Formula	Symmetry	Case	Method	Remark	Result
glassy Si4O5N2	-	one HCl molecule, deepest energy well in a single cell, centered 3.09 Å from the closest atom of the undisturbed matrix, with a closest contact of 1.89 Å between H and O	r²SCAN+rVV10	not checked against measurements; a learned potential made the glass; for the intact gas, which may also react with the glass	solution energy (from the free gas, negative if bound) -0.49 eV; zero-point correction to the solution energy 0.05 eV
tungsten disilicide	I4/mmm	Cu atom occupying a W lattice site, chemical-potential range limited by precipitation of the pure elements or by vacancies forming spontaneously, without other compounds as competing phases	RPBE on r²SCAN geometries	not checked against measurements; may not be converged with the cell's size	solution energy (W-rich, Cu from bulk Cu) 2.72 eV; solution energy (Si-rich, Cu from bulk Cu) 1.81 eV
tantalum disilicide	P6222	W atom occupying a Ta lattice site	DFT-r2SCAN	not checked against measurements	solution energy (against bulk W and bulk Ta) 0.73 eV
an extra Cu atom in amorphous Ni50Ta50	-	relaxed from the largest voids, mean over sites	DFT-r2SCAN	not checked against measurements; a learned potential made the glass	solution energy (against bulk Cu) 0.71 eV
amorphous SiO2	-	one Cl2 molecule, at one cell's lowest site, centred 3.09 Å from the nearest atom of the undisturbed glass, closest contact Cl to O 3.11 Å	r²SCAN on r²SCAN+rVV10 geometries	not checked against measurements; a learned potential made the glass	solution energy (from the free gas, negative if bound) -0.20 eV
hydrogenated amorphous silicon nitride (a-SiN:H, 20 at.% H, Si44N62H26 supercell)	-	one CO molecule, deepest energy well in a single cell, centered 2.07 Å from the closest atom of the undisturbed matrix, with a closest contact of 2.00 Å between C and H	PBE0-D3(BJ) on r²SCAN+rVV10 geometries	not checked against measurements; the glass is a bond-switching model; for the intact gas, which may also react with the glass	solution energy (from the free gas, negative if bound) 0.16 eV
interstitial Ru in amorphous LaAlO3	-	defect charge +1, EF at mid-gap, mean over cells (lowest-energy site in each)	r²SCAN+rVV10 on r²SCAN geometries	not checked against measurements; a learned potential made the glass	solution energy (against bulk Ru) 2.68 eV; solution energy (against a free Ru atom) -3.99 eV
interstitial Sn in amorphous Al2O3	-	defect charge +4, EF at mid-gap, mean over cells (lowest-energy site in each)	PBEsol on r²SCAN geometries	not checked against measurements; a learned potential made the glass; this method may prefer other sites	solution energy (against bulk Sn) 3.78 eV; solution energy (against a free Sn atom) 0.21 eV
Ti2AlN	P63/mmc	Mo on Ti's site	DFT-r2SCAN	not checked against measurements	solution energy (against bulk Mo and bulk Ti) 1.65 eV
AlN2Ti	I41/amd	Na atom occupying an Al lattice site, ordered alloy	PBEsol on r²SCAN geometries	not checked against measurements	solution energy (against bulk Na and bulk Al) 1.80 eV
amorphous hydrogenated silicon with 10 at.% hydrogen content (simulated as H12Si108)	-	one CO molecule, deepest energy well in a single cell, centered 2.5 Å from the closest atom of the undisturbed matrix, with a closest contact of 2.53 Å between O and H	PBE0-D3(BJ) on r²SCAN+rVV10 geometries	not checked against measurements; a learned potential made the glass; for the intact gas, which may also react with the glass	solution energy (from the free gas, negative if bound) -0.29 eV
glassy Si2N2O	-	one triplet O2 molecule, lowest-energy site in one cell, centered 3.23 Å from the nearest atom of the pristine glass, shortest O–O contact 3.07 Å	r²SCAN on r²SCAN+rVV10 geometries	not checked against measurements; a learned potential made the glass; the search can miss sites where the gas takes an electron or reacts	solution energy (from the free gas, negative if bound) -0.11 eV
TiSi2	Fddd	interstitial H, most stable site, H taken from H2 gas	RPBE on rescaled r²SCAN geometries	not checked against measurements	solution energy (without zero-point energy) 0.66 eV; solution energy (with zero-point energy from r2SCAN) 0.74 eV
sp²-hybridized amorphous BN	-	one HF molecule, deepest energy well in a single cell, centered 2.66 Å from the closest atom of the undisturbed matrix, with a closest contact of 1.68 Å between H and N	rev-vdW-DF2 on r²SCAN+rVV10 geometries	not checked against measurements; the glass is a bond-switching model; for the intact gas, which may also react with the glass	solution energy (from the free gas, negative if bound) -0.61 eV
interstitial Ir in amorphous Ru72B28	-	relaxed from the largest voids, site-averaged	PBEsol on r²SCAN geometries	not checked against measurements; a learned potential made the glass	solution energy (against bulk Ir) 0.93 eV; solution energy at the easiest hop's saddle (against bulk Ir) 2.95 eV
a-SiOC (9 at.% C, H-free, Si42C10O64 supercell)	-	one NH3 molecule, deepest energy well in a single cell, centered 2.29 Å from the closest atom of the undisturbed matrix, with a closest contact of 1.96 Å between N and Si	r²SCAN+rVV10	not checked against measurements; the glass is a bond-switching model; for the intact gas, which may also react with the glass	solution energy (from the free gas, negative if bound) -1.35 eV; zero-point correction to the solution energy 0.16 eV
interstitial Co in amorphous Si2N2O	-	defect charge +1, EF at mid-gap, mean over cells (lowest-energy site in each)	r²SCAN+rVV10 on r²SCAN geometries	not checked against measurements; a learned potential made the glass; the guest binds to a flaw of the glass in some cells	solution energy (against bulk Co) 2.02 eV; solution energy (against a free Co atom) -2.87 eV
nickel monoaluminide	Pm-3m	Ag atom occupying an Al lattice site, chemical-potential range limited by precipitation of the pure elements or by vacancies forming spontaneously, without other compounds as competing phases	PBEsol on r²SCAN geometries	not checked against measurements	solution energy (Ni-rich, Ag from bulk Ag) 0.35 eV; solution energy (Al-rich, Ag from bulk Ag) 1.47 eV
PSG with a cation fraction P/(P + Si) of 1/9 (model Si32P4O74)	-	one Ne atom, deepest energy well in a single cell, centered 2.95 Å from the closest atom of the undisturbed matrix, with a closest contact of 2.96 Å between Ne and O	r²SCAN on r²SCAN+rVV10 geometries	not checked against measurements; the glass is a bond-switching model	solution energy (from the free gas, negative if bound) -0.06 eV
interstitial Ag in amorphous Ta36Si14N50	-	relaxed from the largest voids, site-averaged	DFT-r2SCAN	not checked against measurements; a learned potential made the glass; the glass settled further at some sites	solution energy (against bulk Ag) 1.58 eV
cobalt	Fm-3m	C bound to a monovacancy, FM, C with 5 Co neighbors, vacancy formation energy included, C chemical potential from diamond	PBEsol on rescaled RPBE geometries	not checked against measurements	solution energy (without zero-point energy) 2.09 eV
nickel monosilicide	Pnma	Cu atom occupying a Ni lattice site	optB86b-vdW on r²SCAN geometries	not checked against measurements	solution energy (against bulk Cu and bulk Ni) 1.34 eV
TiB2	P6/mmm	Co on Ti's site, rich limits set by the pure elements or spontaneous vacancies, ignoring other compounds	optB86b-vdW on r²SCAN geometries	not checked against measurements; may not be converged with the cell's size	solution energy (Ti-rich, Co from bulk Co) 4.34 eV; solution energy (B-rich, Co from bulk Co) 1.05 eV
interstitial Co atom in amorphous hydrogenated silicon nitride, a-SiN:H, containing 20 at.% H	-	total cell charge 0, mean over cells of the lowest-energy site	r²SCAN+rVV10 on r²SCAN geometries	not checked against measurements; the glass is a bond-switching model; the glass settled further in some cells	solution energy (against bulk Co) 1.62 eV; solution energy (against a free Co atom) -3.27 eV
tantalum hemicarbide	P-3m1	Co interstitial defect	optB86b-vdW on r²SCAN geometries	not checked against measurements	solution energy (against bulk Co) 3.72 eV
copper dialuminide	I4/mcm	I at a vacancy trap on the Al sublattice, I coordination: 4 Cu + 11 Al, vacancy E_f included, I ref.: HI with H2 evolved, Al ref.: pure element	DFT-r2SCAN	not checked against measurements	solution energy (without zero-point energy) 2.86 eV; solution energy (with zero-point energy) 2.87 eV
W	Im-3m	P trapped at a vacancy, P next to 14 W, including the vacancy's formation, P taken from PH3 with release of H2	DFT-r2SCAN	not checked against measurements	solution energy (without zero-point energy) 1.45 eV; solution energy (with zero-point energy) 1.24 eV
interstitial Mo in amorphous Al2O3	-	total cell charge 0, mean over cells of the lowest-energy site	r²SCAN+rVV10 on r²SCAN geometries	not checked against measurements; a learned potential made the glass	solution energy (against bulk Mo) 4.64 eV; solution energy (against a free Mo atom) -1.35 eV
Al interstitial in hydrogenated amorphous silicon carbonitride (a-SiCN:H, 39 at.% H)	-	defect charge +2, EF at mid-gap, mean over cells (lowest-energy site in each)	r²SCAN+rVV10 on r²SCAN geometries	not checked against measurements; the glass is a bond-switching model; charge or spin leaves the guest in some cells; the glass settled further in some cells	solution energy (against bulk Al) 2.72 eV; solution energy (against a free Al atom) -1.01 eV
purple plague	Fm-3m	O interstitial defect, most favorable site, O 2-fold coordinated to Al, μ_O referenced to H2O consumed and H2 formed	r²SCAN+rVV10 on rescaled r²SCAN geometries	not checked against measurements	solution energy (without zero-point energy) 0.58 eV; solution energy (with zero-point energy from r2SCAN) 0.35 eV
ruthenium aluminide	Pm-3m	Cu atom occupying a Ru lattice site, chemical-potential range limited by precipitation of the pure elements or by vacancies forming spontaneously, without other compounds as competing phases	optB86b-vdW on r²SCAN geometries	not checked against measurements	solution energy (Ru-rich, Cu from bulk Cu) 0.23 eV; solution energy (Al-rich, Cu from bulk Cu) -1.03 eV
an extra In atom in porous organosilicate glass (SiCOH) with two methyl groups to three Si	-	charge +2, Fermi level at mid-gap, mean over cells' lowest sites	PBEsol on r²SCAN geometries	not checked against measurements; the glass is a bond-switching model	solution energy (against bulk In) 4.69 eV; solution energy (against a free In atom) 1.96 eV